At the r²SCAN level, LaRu₂Al₃ (space group Cmcm, orthorhombic) shows an interband imaginary permittivity ε″ at 3 eV of 8.3 and an interband imaginary permittivity ε″ at 5 eV of 7.5.
At the r²SCAN level, Ca2Rh3Si (space group P63/mmc) shows an interband imaginary permittivity ε″ at 0.5 eV of 55, an interband imaginary permittivity ε″ at 0.75 eV of 57, an interband imaginary permittivity ε″ at 1 eV of 41, an interband imaginary permittivity ε″ at 1.25 eV of 33, an interband imaginary permittivity ε″ at 1.5 eV of 27 and an interband imaginary permittivity ε″ at 2 eV of 19.
At the r²SCAN level, Sc₄TiN₅ (space group I4/mmm, tetragonal) shows an interband imaginary permittivity ε″ at 0.5 eV of 25, an interband imaginary permittivity ε″ at 0.75 eV of 8.5, an interband imaginary permittivity ε″ at 1 eV of 3.1, an interband imaginary permittivity ε″ at 1.25 eV of 1.7, an interband imaginary permittivity ε″ at 1.5 eV of 1.3 and an interband imaginary permittivity ε″ at 2 eV of 1.5.
At the r²SCAN level, Na2Cu2ZrSe4 (space group C2/m) shows an interband imaginary permittivity ε″ at 3 eV of 4.4 and an interband imaginary permittivity ε″ at 5 eV of 9.0.
According to r²SCAN, Nb₅Rh₆Cu (space group Immm, orthorhombic) has an interband imaginary permittivity ε″ at 0.5 eV of 94, an interband imaginary permittivity ε″ at 0.75 eV of 74, an interband imaginary permittivity ε″ at 1 eV of 66, an interband imaginary permittivity ε″ at 1.25 eV of 56, an interband imaginary permittivity ε″ at 1.5 eV of 43 and an interband imaginary permittivity ε″ at 2 eV of 32.
At the r²SCAN level, Sc₃Au₂Zn (space group P4/mmm, tetragonal) shows an interband imaginary permittivity ε″ at 3 eV of 8.7 and an interband imaginary permittivity ε″ at 5 eV of 7.8.
According to r²SCAN, Ca2RhPd3Sb4 (space group P-4m2) has an interband imaginary permittivity ε″ at 0.5 eV of 84, an interband imaginary permittivity ε″ at 0.75 eV of 48, an interband imaginary permittivity ε″ at 1 eV of 29, an interband imaginary permittivity ε″ at 1.25 eV of 20, an interband imaginary permittivity ε″ at 1.5 eV of 14 and an interband imaginary permittivity ε″ at 2 eV of 8.1.
According to r²SCAN, Y₅PtAu₄ (space group P4/mmm, tetragonal) has an interband imaginary permittivity ε″ at 3 eV of 6.3 and an interband imaginary permittivity ε″ at 5 eV of 8.2.